First-principles data

ZnSc₂S (space group R3̄m, no. 166); r2SCAN meta-GGA; bulk modulus: 84 GPa
CuZr₂GeSi₃ (space group Cmcm, no. 63); r2SCAN meta-GGA; redness a* less yellowness b*: -0.9